Simulation summary

Task: estimate the B1WC result for GeTiO$_{4}$ [P2/c] (using the GeSiO$_{4}$ cell parameters).
Answer: theoretical lowest direct bandgap 4.562 eV